Computed values

Compound & Symmetry & System & Functional & Remark & Formation energy [eV] \\
\hline
NiCo$_3$Si$_8$ & Pm-3m & neutral point defect $\mathrm{Ni_{Si}}$, 24 atoms per supercell, pure elements as reference & rSCAN & doubtful: it includes the strain energy of another functional's geometry & 1.20 \\